First-principles data

A (100) film of SrInAlTe4 (about 12 Å thick (on the ordered crystal's own axes), with Se for the outermost Te) was studied in HSE, where its electron affinity χ equals 4.0 eV.

Within HSE, Nb3Al2C [P4132] (remark: doubtful: it includes the strain energy of another functional's geometry) is found to have a formation energy per atom of -0.6 eV/atom.

Within r²SCAN+rVV10, a (100)-oriented surface of layered perovskite Sr2VO4 (film thickness 3.8 Å) (remark: doubtful: it includes the strain energy of another functional's geometry) is found to have a surface energy of 1.2 J m⁻².

Within MVS, Heusler MnRh2Al is found to have a near-Fermi-level density of states (DOS, window half-width ≈ 0.2 eV) of 0.552 states/eV per atom, a mean magnitude of the group velocity on the Fermi surface of 3.689 10⁵ m/s, a spin polarisation in the vicinity of the Fermi level of 49.17 % and a maximum site-projected spin moment of 3.811 μB.

Within HSE, a (110)-oriented surface of Sc5RhAu4 [P4/mmm, #123] (film thickness 9.4 Å) (remark: doubtful: it includes the strain energy of another functional's geometry) is found to have a surface energy of 1.2 J m⁻².

Within HSE, Cs2TlTiBr6 [I4/mmm, #139] is found to have a total magnetization of the cell of 3 μB and a maximum site-projected spin moment of 0.902 μB.

A (001)-oriented surface of terbium dodecaboride [Fm-3m, #225] (film thickness 7.4 Å) was studied in PBEsol+SOC, where its theoretical band-gap energy equals 0.0 eV. Experiment gives bulk TbB12 (UB12 type, Fm-3m) a band gap of 0 eV (metallic, no gap).

Within r²SCAN, Sc6GeS5 [C2/m, #12] is found to have a near-Fermi-level density of states (DOS, window half-width ≈ 0.4 eV) of 0.443 states/eV per atom.

Zr2AlFe7Au2 [Pm] (far pair) was studied in r²SCAN, where its near-Fermi-level density of states (DOS, window half-width ≈ 0.4 eV) equals 0.674 states/eV per atom, its spin polarisation in the vicinity of the Fermi level equals -35.01 %, its total magnetization of the cell equals 32.69 μB, its maximum site-projected spin moment equals 2.760 μB and its pair interaction energy E_int (negative values indicate attraction) equals -0.133 eV.

Sc4In3AlN8 [Pmm2, #25] was studied in M05-2X, where its theoretical max. energy gap near E_F equals 4.491 eV and its theoretical HOMO-LUMO gap equals 4.491 eV.

A substitutional Al impurity at the B site (Al_B) in Pt3B [P6_322, #182] (on 1 of 6 sublattice sites) was studied in MVS, where its near-Fermi-level density of states (DOS, window half-width ≈ 0.4 eV) equals 0.412 states/eV per atom.

A two-dimensional structure of HfSn2S6 [P-31m, #162] (2 ML) was studied in HSE06+D3, where its electron affinity χ equals 5.6 eV.

Bi substituting for Ca in K2NiF4-type Ca2SiO4 [I4/mmm] (1 in 18) was studied in TASK, where its total magnetization of the cell equals 1 μB and its maximum site-projected spin moment equals 0.452 μB.

Within rVV10, a substitutional P impurity at the S site (P_S) (next to 3 Mo) in TaMoSSe3 [P3m1, #156] (on 1 of 6 sublattice sites) is found to have a near-Fermi-level density of states (DOS, window half-width ≈ 0.4 eV) of 0.471 states/eV per atom.

A (110)-oriented surface of Pt4PdZn5 [P4/mmm, #123] (film thickness 8.0 Å) was studied in HSE (remark: doubtful: it includes the strain energy of another functional's geometry), where its surface energy equals 1.7 J m⁻².

The (110) surface of RbUAuSe3 [Cmcm] (7.9 Å film) was studied in r²SCAN+SOC, where its maximum site-projected spin moment equals 2.073 μB.

Neutral antisite Ga on the In sublattice (Ga_In) (site 3 of 3) in InGaSeTe [P3m1, #156] (36-atom supercell) was studied in MGGAC, where its theoretical max. energy gap near E_F equals 1.000 eV and its theoretical HOMO-LUMO gap equals 1.000 eV.

tetragonal lead titanium oxide [P4mm, #99] was studied in HSE, where its theoretical max. energy gap near E_F equals 3.209 eV and its theoretical HOMO-LUMO gap equals 3.209 eV.

Al substituting for Co (site 3 of 4) in FeCo7 [P-6m2] (3.57% Al) was studied in DFT-LDA, where its near-Fermi-level density of states (DOS, window half-width ≈ 0.4 eV) equals 1.305 states/eV per atom, its spin polarisation in the vicinity of the Fermi level equals -28.12 %, its total magnetization of the cell equals 49.15 μB and its maximum site-projected spin moment equals 2.177 μB.

Within vdW-DF-cx, RhCoZnSn [F-43m, #216] is found to have a near-Fermi-level density of states (DOS, window half-width ≈ 0.4 eV) of 0.603 states/eV per atom, a spin polarisation in the vicinity of the Fermi level of 4.19 % and a maximum site-projected spin moment of 0.197 μB.

Re substituting for Mn in MnI4 [P-1] (1 in 6) was studied in B1WC (remark: doubtful), where its theoretical max. energy gap near E_F equals 0.580 eV and its theoretical HOMO-LUMO gap equals 0.580 eV.

Within GGA-PBEsol, ScVPd14 [P4/mmm, #123] is found to have a near-Fermi-level density of states (DOS, window half-width ≈ 0.4 eV) of 1.125 states/eV per atom, a spin polarisation in the vicinity of the Fermi level of 3.82 % and a maximum site-projected spin moment of 0.402 μB.

Within r²SCAN, a neutral Zr monovacancy (V_Zr) (next to 3 Mg and 9 Zr) in Mg3Zr4 [P6_3/m, #176] (28-atom supercell) is found to have a mean outward displacement of first-shell atoms from the defect site of 0.004 Å and a largest atomic shift in the host crystal of 0.112 Å.

Within r²SCAN, the (100) surface of Ni4GeSi [Pmn21] (3.7 Å film) is found to have a near-Fermi-level density of states (DOS, window half-width ≈ 0.2 eV) of 0.946 states/eV per atom.

A substitutional Zr impurity at the Ta site (Zr_Ta) (site 2 of 2) in Ta4GaGeC2 [P-6m2, #187] (on 1 of 16 sublattice sites) was studied in DFT-LDA, where its near-Fermi-level density of states (DOS, window half-width ≈ 0.4 eV) equals 0.414 states/eV per atom.

Within DFT-LDA, a (100)-oriented surface of ZrAg2 [I4/mmm, #139] (film thickness 7.0 Å) (remark: doubtful: it includes the strain energy of another functional's geometry) is found to have a surface energy of 2.1 J m⁻².

Within GGA-PBEsol, Ga4NAs2Sb [Fmm2, #42] is found to have a volume of 20 Å^3/atom.

α-caesium perrhenate [I4_1/amd, #141] was studied in r²SCAN, where its formation energy per atom equals -2.0 eV/atom. When CsReO4 (Pnma) is measured, the formation enthalpy is -1076 kJ/mol, or -1.859 eV/atom (298 K).

Within HSE, Ca2MnTaO6 [P2_1/m, #11] is found to have a magnetic moment of 0.4 μB per atom.

Within HISS, FeCo8 [C2/m, #12] is found to have a magnetic moment of 2.0 μB per atom.

Within HSE, a substitutional Cl impurity at the Fe site (Cl_Fe) (4-fold site) in inverse spinel ferrosoferric oxide (on 1 of 12 sublattice sites) (remark: doubtful: it includes the strain energy of another functional's geometry) is found to have a substitution energy of 4.6 eV.

Within r²SCAN, a slab model of the (001) surface of Rb2HgGeSe4 (slab thickness of about 14 Å, surface indexed in the ordered cell) is found to have a theoretical band-gap energy of 0.0 eV.